DFT results

We ran PBEsol on LaPtSbO6 [P312] (-1.6% biaxial strain in the (10-10) plane) and found that its volume per atom is 13.6 Å^3/atom. We ran PBEsol on ordered In0.4Al0.6P [R3m, #160] ((0001) in-plane biaxial strain of -2%) and found that its computed band-gap energy is 0.80 eV. We ran PBEsol on Ir4Zn3In3 [P2/m] (on the lattice of Ir4In3Pb3) and found that its computed band-gap energy is 0.00 eV. When MnAu5 [Amm2, #38] is calculated with PET-OMat-S (machine-learned potential), the heat of formation is -0.07 eV atom⁻¹. When PbSi6CGe6 [Cm] is calculated with r2SCAN, the cell length a is 16.80 Å, the length of lattice vector b is 3.844 Å, the lattice parameter c is 9.527 Å, the D_calc is 4.799 g/cm^3, the average nearest-neighbor distance is 2.286 Å and the β angle of the conventional unit cell is 112.1 °. When C5H3At2N [Fmm2, #42] is calculated with HSE06+D3(BJ), the computed min. direct gap is 3.947 eV, the hole effective mass (harmonic mean over directions) is 0.848 m0, the G_H is 5.35 GPa, the Young's modulus (Voigt–Reuss–Hill average) is 14.04 GPa and the Hill-averaged Poisson ratio is 0.312. When InGaSb2 [P3m1] is calculated with PET-OMat-S (machine-learned potential), the elastic modulus C44 is 17.87 GPa, the Hill-averaged Poisson ratio is 0.271, the empirically estimated Vickers hardness is 3.165 GPa, the polycrystalline longitudinal sound velocity is 3.541 km/s, the speed of sound (shear waves, polycrystal) is 1.984 km/s and the Debye characteristic temperature from elastic data is 204.2 K. When Ag2CuIn2 [I4mm, #107] is calculated with vdW-DF3-opt1, the heat of formation is 0.07 eV atom⁻¹.